Computed values

* CdHgZn2Te3Se [Cm]: r2SCAN electron effective mass 0.07 m₀
* HfTiTa4 [F-43m], on the lattice of HfZrTa4: BEEF-vdW calculated energy gap 0.0 eV
* In2Si2O7 [P21/c]: r2SCAN+D3(BJ) (remark: doubtful: it includes the strain energy of another functional's geometry) E_f -2.5 eV atom⁻¹
* F7 H1 Mg1 Sr1 Zn2 [No. 38]: PBEsol calculated energy gap 3.6 eV